Simulation summary

1. clean TiN(100) surface, surface Ti atom (bonded to 5 N, and to Cl of the adsorbate; 0.1 Å below the adsorbate-free surface's top heavy atom; one of 2 alike) beside intact adsorbed SiCl2, θ = 0.86 nm⁻²: r²SCAN ΔSCF on r²SCAN+rVV10 geometries (remark: its lab check passed, but had no case like this) ΔE_B(Ti 2p3/2) relative to the substrate line 0.02 eV, initial-state contribution to the Ti 2p3/2 core-level shift relative to the substrate peak 0.12 eV, final-state contribution to the Ti 2p3/2 core-level shift relative to the substrate peak -0.10 eV
2. clean C54 TiSi₂(001) surface, surface Ti atom (bonded to 7 Si, and to N of the adsorbate; 0.2 Å above the adsorbate-free surface's top heavy atom; one of 2 alike) beside intact adsorbed Ta(NtBu)(NEt2)3, θ = 0.64 nm⁻²: PBEsol ΔSCF on r²SCAN+rVV10 geometries (remark: its lab check passed, but had no case like this; the thin slab distorts; the surface is metastable, as it has a lower form; partly dissociated, with a bond stretched by over 18%; at best metastable, as a reacted form is lower; a bond of the surface opens) ΔE_B(Ti 2p3/2) relative to the substrate line 0.67 eV
3. TiO₂(101) (anatase, clean surface), surface Ti atom (bonded to 5 O, and to Cl of the adsorbate; 0.7 Å below the adsorbate-free surface's top heavy atom) beside reacted SiH2Cl2 (split into ClH2Si (on O and Ti) and Cl (on Ti)), θ = 0.86 nm⁻²: PBEsol ΔSCF on r²SCAN+rVV10 geometries (remark: its lab check passed, but had no case like this; other products may be lower; less sure, as electrons probably drifted into a level that the hole pulls down; less sure for a transition metal in a compound) ΔE_B(Ti 2p3/2) relative to the substrate line 0.11 eV